DFT results

According to PET-OMat-S (machine-learned potential), NaRhS2 in P-3m1 has a VRH shear modulus G of 34.32 GPa, a Young's modulus (Voigt–Reuss–Hill average) of 88.11 GPa, a C11 of 143.1 GPa, a C12 of 51.30 GPa, a C13 of 37.45 GPa and a C33 of 90.92 GPa.
At the PET-OMat-S (machine-learned potential) level, Fe5Co3Ni6 in Cm shows a VRH shear modulus G of 60.26 GPa, a Young's modulus (Voigt–Reuss–Hill average) of 159.0 GPa, a Poisson's ratio ν_H in the Hill approximation of 0.319, an isotropic aggregate V_P of 5.131 km s⁻¹, a S-wave velocity of the polycrystalline material of 2.644 km s⁻¹ and a Debye characteristic temperature from elastic data of 394.9 K.